DFT results

We ran LDA+SOC on the (010) surface of TiIrSi2 [Pmc21] (9.3 Å film) and found that its density of states within about 0.2 eV of the Fermi level is 0.705 states/eV per atom. We ran DFT (PBEsol) on a (100)-oriented surface of WMoSi4 [C2/m] (7.9 Å film) and found that its density of states within about 0.2 eV of the Fermi level is 0.555 states/eV per atom. We ran r2SCAN meta-GGA on the (010) surface of TiTaGe2 [Amm2] (7.5 Å film) and found that its density of states within about 0.2 eV of the Fermi level is 0.731 states/eV per atom. When a (110)-oriented surface of V2CrFe [P4/mmm] (6.0 Å film) is calculated with DFT (PBE) (remark: doubtful), the density of states within about 0.2 eV of the Fermi level is 1.339 states/eV per atom. We ran DFT (PBEsol) on a slab model of the (100) surface of TaAl3 (tantalum trialuminide) (about 8 Å thick) and found that its density of states within about 0.2 eV of the Fermi level is 0.515 states/eV per atom. When a slab model of the (001) surface of LaC2 (lanthanum dicarbide) (about 13 Å thick, with Si for the outermost C) is calculated with DFT (PBE), the density of states within about 0.2 eV of the Fermi level is 0.391 states/eV per atom. When a (111)-oriented surface of δ′-LiAl3 [Pm-3m] (14.0 Å film) is calculated with DFT (PBE), the density of states within about 0.2 eV of the Fermi level is 0.401 states/eV per atom. We ran DFT (PBE) on a (010)-oriented surface of NiFe [Cmmm] (21.5 Å film) and found that its density of states within about 0.2 eV of the Fermi level is 0.812 states/eV per atom, its spin polarisation near the Fermi level is -64.01 % and its largest spin moment on one atom is 2.941 μB. When ZnIn2 [I4/mcm] is calculated with DFT (PBEsol), the density of states within about 0.2 eV of the Fermi level is 0.398 states/eV per atom. When the (0001) surface of 4H-Ag [P63/mmc] (12.1 Å film) is calculated with SCC-DFTB (tight binding), the density of states within about 0.2 eV of the Fermi level is 0.352 states/eV per atom. We ran DFT (PBEsol) on alpha-Ta2C [P-3m1] and found that its density of states within about 0.2 eV of the Fermi level is 0.232 states/eV per atom and its mean Fermi velocity is 4.435 10⁵ m/s. We ran DFT (PBEsol) on a (11-20)-oriented surface of TiNiSi4 [R-3m] (5.5 Å film) and found that its density of states within about 0.2 eV of the Fermi level is 0.591 states/eV per atom.